## Na2ZnAsH (P21/m)
r2SCAN results
electron mass (along b): 0.14 m_e
electron mass (at 9° from the normal to the bc plane): 0.39 m_e
electron mass (at 9° from c): 2.0 m_e

## Cs3DyS6Y2 (C2/m)
r2SCAN+rVV10 results
electron mass (along a): 0.44 m_e
electron mass (along b): 0.45 m_e
electron mass (normal to the ab plane): 0.57 m_e